## NaLiPdF5 [C2/c, monoclinic]
DFT-r2SCAN results
DOS effective mass m_d* of the conduction band: 22 m_e
conduction-band effective DOS at 300 K: 2.5e+21 cm⁻³
splitting between the lowest CB and the next like-spin CB: 0.00 eV
m_h*: 2.3 m_e
density of states effective mass of holes: 8.5 m_e
N_v at 300 K: 6.3e+20 cm⁻³

## NaNpF6 [Fm-3m, cubic]
DFT-r2SCAN results
DOS effective mass m_d* of the conduction band: 43 m_e
conduction-band effective DOS at 300 K: 7.1e+21 cm⁻³
splitting between the lowest CB and the next like-spin CB: 0.00 eV
absolute energy difference between the majority- and minority-spin conduction band edges: 0.48 eV
density of states effective mass of holes: 18 m_e
N_v at 300 K: 1.9e+21 cm⁻³

## CsKEu2Sb2 [P4mm, tetragonal]
r2SCAN+rVV10 results
DOS effective mass m_d* of the conduction band: 0.43 m_e
conduction-band effective DOS at 300 K: 7.2e+18 cm⁻³
splitting between the lowest CB and the next like-spin CB: 0.40 eV
absolute energy difference between the majority- and minority-spin conduction band edges: 0.54 eV
density of states effective mass of holes: 37 m_e
N_v at 300 K: 5.6e+21 cm⁻³

## NaBiWO4(SeO4) [I-4]
DFT-r2SCAN results
DOS effective mass m_d* of the conduction band: 6.5 m_e
conduction-band effective DOS at 300 K: 4.1e+20 cm⁻³
E_CB2 − E_CB1: 0.50 eV
m_h*: 1.9 m_e
density of states effective mass of holes: 4.5 m_e
N_v at 300 K: 2.4e+20 cm⁻³

## Er6CoBr10 [P-1, triclinic]
r2SCAN+rVV10 results
DOS effective mass m_d* of the conduction band: 5.1 m_e
conduction-band effective DOS at 300 K: 2.9e+20 cm⁻³
splitting between the lowest CB and the next like-spin CB: 0.61 eV
absolute energy difference between the majority- and minority-spin conduction band edges: 0.80 eV
m_h*: 1.5 m_e
density of states effective mass of holes: 2.1 m_e

## Sm3BiO3 [C2/m]
DFT-r2SCAN results
DOS effective mass m_d* of the conduction band: 3.0 m_e
conduction-band effective DOS at 300 K: 1.3e+20 cm⁻³
E_CB2 − E_CB1: 0.21 eV
m_h*: 0.29 m_e
density of states effective mass of holes: 1.3 m_e
N_v at 300 K: 3.9e+19 cm⁻³

## Ac2MgRuO6 [Fm-3m, cubic]
DFT-r2SCAN results
DOS effective mass m_d* of the conduction band: 3.1 m_e
conduction-band effective DOS at 300 K: 1.4e+20 cm⁻³
splitting between the lowest CB and the next like-spin CB: 0.00 eV
absolute energy difference between the majority- and minority-spin conduction band edges: 2.04 eV
m_h*: 2.7 m_e
density of states effective mass of holes: 11 m_e

## AsCl3 [P212121]
r2SCAN+rVV10 results
DOS effective mass m_d* of the conduction band: 2.0 m_e
conduction-band effective DOS at 300 K: 7.3e+19 cm⁻³
E_CB2 − E_CB1: 0.00 eV
m_h*: 4.3 m_e
density of states effective mass of holes: 12 m_e
N_v at 300 K: 1e+21 cm⁻³

## LiAg2VSe4 [I-42m]
r2SCAN+rVV10 results
DOS effective mass m_d* of the conduction band: 0.59 m_e
conduction-band effective DOS at 300 K: 1.1e+19 cm⁻³
E_CB2 − E_CB1: 0.55 eV
m_h*: 1.5 m_e
density of states effective mass of holes: 3.5 m_e
N_v at 300 K: 1.6e+20 cm⁻³

## BiTiNbO6 [P-31c, trigonal]
DFT-r2SCAN results
DOS effective mass m_d* of the conduction band: 2.7 m_e
conduction-band effective DOS at 300 K: 1.1e+20 cm⁻³
E_CB2 − E_CB1: 0.01 eV
m_h*: 0.57 m_e
density of states effective mass of holes: 0.56 m_e
N_v at 300 K: 1.1e+19 cm⁻³

## Ag2CuMgCl6 [P1, triclinic]
DFT-r2SCAN results
DOS effective mass m_d* of the conduction band: 14 m_e
conduction-band effective DOS at 300 K: 1.3e+21 cm⁻³
splitting between the lowest CB and the next like-spin CB: 2.85 eV
m_h*: 9.6 m_e
density of states effective mass of holes: 11 m_e
N_v at 300 K: 9.7e+20 cm⁻³

## K2Mo(BO3)2 [P-1, triclinic]
r2SCAN+U results
DOS effective mass m_d* of the conduction band: 7.0 m_e
conduction-band effective DOS at 300 K: 4.6e+20 cm⁻³
splitting between the lowest CB and the next like-spin CB: 1.17 eV
m_h*: 4.3 m_e
density of states effective mass of holes: 4.7 m_e
N_v at 300 K: 2.6e+20 cm⁻³

## Cs2AgPdCl5 [P4/mmm, tetragonal]
r2SCAN+rVV10 results
DOS effective mass m_d* of the conduction band: 0.50 m_e
conduction-band effective DOS at 300 K: 8.7e+18 cm⁻³
E_CB2 − E_CB1: 4.34 eV
m_h*: 0.51 m_e
density of states effective mass of holes: 0.99 m_e
N_v at 300 K: 2.5e+19 cm⁻³

## Pb4O(PO4)2 [P2_1/c, monoclinic]
DFT-r2SCAN results
DOS effective mass m_d* of the conduction band: 1.1 m_e
conduction-band effective DOS at 300 K: 2.8e+19 cm⁻³
E_CB2 − E_CB1: 0.00 eV
m_h*: 4.0 m_e
density of states effective mass of holes: 4.8 m_e
N_v at 300 K: 2.6e+20 cm⁻³

## Bi6TiO8(PO4)2 [C2, monoclinic]
DFT-r2SCAN results
DOS effective mass m_d* of the conduction band: 6.3 m_e
conduction-band effective DOS at 300 K: 3.9e+20 cm⁻³
E_CB2 − E_CB1: 0.33 eV
m_h*: 5.6 m_e
density of states effective mass of holes: 12 m_e
N_v at 300 K: 1e+21 cm⁻³

## Sr2Mg(OH)6 [P21/c]
DFT-r2SCAN results
DOS effective mass m_d* of the conduction band: 0.44 m_e
conduction-band effective DOS at 300 K: 7.4e+18 cm⁻³
E_CB2 − E_CB1: 1.92 eV
m_h*: 5.1 m_e
density of states effective mass of holes: 5.5 m_e
N_v at 300 K: 3.2e+20 cm⁻³